Simulation summary

monoclinic C4MoSi3 in Cm by PW91 → density of states within about 0.4 eV of the Fermi level 0.232 states/eV per atom
Ba2SnGe5 in Amm2 by PET-OMAD-S (machine-learned potential) → formation energy -0.41 eV/atom
rhombohedral S5SeSn3 in R3 by PET-OMat-S (machine-learned potential) (remark: doubtful: it includes the strain energy of another functional's geometry) → formation energy -0.36 eV/atom
Ge4STe2Se in Pm by rVV10 → density 5.056 g/cm³, mean distance to the nearest neighbour 2.611 Å, lattice constant a 4.609 Å, lattice constant b 4.056 Å, lattice constant c 11.54 Å, β of the conventional cell 90.75 °
orthorhombic titanium chromium silicide (TiCrSi2) in Imm2, (100) surface plane, 8.9 Å film by MACE-MPA-0 (machine-learned potential) → surface energy 1.94 J/m2
wurtzite indium nitride in P6_3mc, (10-10) surface plane, 9.3 Å film by PBEsol+D3 → ionization potential 5.21 eV
rhombohedral ruthenium palladium silicide (RuPdSi4) in R-3m, neutral Si antisite on the Pd site, 24-atom cell by PBEsol → mean outward shift of the defect site's first shell of neighbours 0.050 Å, largest shift of a host atom 0.066 Å
cubic lanthanum bismuth aluminum oxide (La3BiAl4O12) in Im-3m by PBEsol (remark: doubtful: the cell and its end members may not have kept one structure) → energy of mixing from LaAlO3 and BiAlO3 in the Pm-3m structure -2.532 meV/atom